Compound; Space group; Case; Method; O K-edge energy at the first inflection point (full core hole) [eV]; O K-edge first-peak energy with a full core hole [eV]; O K-edge XANES first-peak cross section (full core hole) [Mb]; Energy of the strongest O K-edge peak (full core hole) [eV]
U8PtSr7Ba16O48; I4/mmm, tetragonal; element: O, hole: whole; r2SCAN, with a whole hole; 530.3; 532.7; 1.025; 532.7